Computed values

[r2SCAN shifted to the HSE06 gap] monoclinic Mg2TiTa2N6 (C2/m, #12): long-wavelength refractive index = 2.90, electronic dielectric constant = 8.42, optical constant n at 589 nm = 3.25, optical anisotropy Δn in the long-wavelength limit = 0.545, birefringence (λ = 589 nm) = 0.746, direct absorption edge (α = 1 μm⁻¹) = 2.64 eV